Calculated properties

crystal	space group	functional	result
monoclinic InAl2N3	Cc	r²SCAN	electric field gradient V_zz at In 2.72 ×10²¹ V/m²; quadrupole asymmetry parameter for indium 0.60; magnitude of the In quadrupole coupling constant 50.8 MHz; highest-frequency In NQR line 8.23 MHz
hexagonal La6NiSn2	P-62m	r²SCAN	calculated E_g^SOC 0.00 eV
orthorhombic vanadium tetrafluoride (VF4)	Cmmm	r2SCAN+U+rVV10	electric field gradient V_zz at V -3.84 ×10²¹ V/m²; quadrupole asymmetry parameter for vanadium 0.87; magnitude of the V quadrupole coupling constant 4.83 MHz; highest-frequency V NQR line 0.950 MHz
monoclinic HfTi4N	C2/c	r²SCAN	shear modulus G 74.1 GPa; E 189 GPa; transverse contraction ratio 0.28; mass density 6.72 g/cm³; modulus of hydrostatic compression 141 GPa; A_U 0.25
tetragonal TiSiTe	P4/nmm	r2SCAN+rVV10	shear modulus G 41.3 GPa; E 99.2 GPa; transverse contraction ratio 0.20; mass density 5.60 g/cm³; modulus of hydrostatic compression 38.0 GPa; A_U 3.5
Ba3Rh	C2/m	r2SCAN+rVV10	electric field gradient V_zz at Rh -1.82 ×10²¹ V/m²; quadrupole asymmetry parameter for rhodium 0.18
tetragonal LaCuGa2Al4	P4/mmm	r²SCAN	magnitude of the Cu quadrupole coupling constant 6.66 MHz; highest-frequency Cu NQR line 3.33 MHz; electric field gradient V_zz at Ga 0.65 ×10²¹ V/m²; quadrupole asymmetry parameter for gallium 0.00; magnitude of the Ga quadrupole coupling constant 2.68 MHz; highest-frequency Ga NQR line 1.34 MHz
monoclinic C4H12N2O10P2V2	P21/c	r2SCAN+U+rVV10 shifted to the HSE06 gap	refractive index (589 nm, nearly ⊥ ab plane) 1.68; index of refraction along b at a wavelength of 589 nm 1.70; refractive index n at 9° from [100] (λ = 589 nm) 1.79